Computed values

HfSnO4 (Pmn2_1, #31), point defect N_O (next to 2 Hf and 1 Sn), x_N = 12.5% by WC -> theoretical gap between filled and empty levels 0.302 eV
SiSSe (C2/m, #12), point defect As_S, x_As = 25% by optB86b-vdW -> theoretical gap between filled and empty levels 0.444 eV
PbSnSeTe (Pmm2, #25), point defect I_Te (next to 4 Pb and 2 Sn), site fraction 1/8 by HSE06 -> theoretical gap between filled and empty levels 0.000 eV
Cu2ZnGeTe4 (I-4), P substituting for Ge, 1 in 4 by LDA -> theoretical gap between filled and empty levels 0.000 eV